DFT results

- magnesium tin nitride(112̄0) surface (#187), 7.5 Å film: SevenNet-0 (machine-learned potential) surface energy σ 1.15 J/m²
- Na₅Cl₃I₂(100) surface (#12), 6.1 Å film: PET-OMat-S (machine-learned potential) surface energy σ 0.33 J/m²
- ThCr2Si2-type LaCo₂P₂(101) surface (#139), 7.1 Å film: GGA-PBE (remark: doubtful: it includes the strain energy of another functional's geometry) surface energy σ 1.37 J/m²
- rutile ruthenia(001) surface, 9.4 Å film: GGA-PBEsol (remark: doubtful: it includes the strain energy of another functional's geometry) surface energy σ 1.89 J/m²
- HfTiGe₂Si₂(100) surface (#5), 6.6 Å film: PET-OMat-S (machine-learned potential) surface energy σ 1.48 J/m²
- hcp Y (P63/mmc), (0001) surface, 8.4 Å film: DFT-LDA surface energy σ 1.19 J/m²
- V₄GaS₈(001) surface (#216), 4.9 Å film: MACE-MPA-0 (machine-learned potential) surface energy σ 0.32 J/m²
- Ti₂Ag(001) surface (#139), 18.1 Å film: PET-OMat-S (machine-learned potential) surface energy σ 2.51 J/m²
- InGaAlSb₃(100) surface (#44), 11.1 Å film: r²SCAN (remark: doubtful: it includes the strain energy of another functional's geometry) surface energy σ 0.54 J/m²
- fluorite-type AuIn₂(110) surface, 6.9 Å film: GGA-PBEsol surface energy σ 0.70 J/m²
- w-BN (P63mc), (10-10) surface, 8.9 Å film: GGA-PBE surface energy σ 1.94 J/m²
- magnesium telluride(101̄0) surface (#186), 11.8 Å film: LAK (remark: doubtful: it includes the strain energy of another functional's geometry) surface energy σ 0.48 J/m²
- Cu2ClI (Pmc21), (010) surface, 14.0 Å film: PBE+D3(BJ) (remark: doubtful: it includes the strain energy of another functional's geometry) surface energy σ 0.03 J/m²
- Cs₃BrI₂(110) surface (#123), 9.4 Å film: RPBE (remark: doubtful: it includes the strain energy of another functional's geometry) surface energy σ 0.04 J/m²
- hexagonal close-packed nickel(101̄0) surface, 16.9 Å film: GGA-PBEsol surface energy σ 2.34 J/m² [expt.: Ni (Fm-3m): mean surface energy 2.28 J/m² (crystal-vapor)]
- PdNi5 (P2/m), (001) surface, 12.2 Å film: vdW-DF-cx (remark: doubtful: it includes the strain energy of another functional's geometry) surface energy σ 2.76 J/m²
- NiCu(112̄0) surface (#187), 4.9 Å film: GGA-PBE surface energy σ 1.97 J/m²
- AuPdSn₂(112̄0) surface (#164), 4.2 Å film: PET-OMat-S (machine-learned potential) surface energy σ 0.60 J/m²
- Cs₂AgGaCl₆(112̄0) surface (#164), 14.8 Å film: MACE-MPA-0 (machine-learned potential) surface energy σ 0.12 J/m²
- Cd₂SeS(100) surface (#31), 8.6 Å film: PET-MAD-S 1.6+D3(BJ) (machine-learned potential) surface energy σ 0.51 J/m²
- hexagonal trilithium antimonide(0001) surface, 16.7 Å film: GGA-PBE surface energy σ 0.35 J/m²
- wurtzite InN (P63mc), (10-10) surface, 12.2 Å film: GGA-PBEsol surface energy σ 1.36 J/m²
- 3R-calcium disilicide(112̄0) surface (#166), 7.6 Å film: WC (remark: doubtful: it includes the strain energy of another functional's geometry) surface energy σ 1.17 J/m²
- W₂Ag(112̄0) surface (#164), 4.6 Å film: DFT-LDA (remark: doubtful: it includes the strain energy of another functional's geometry) surface energy σ 2.69 J/m²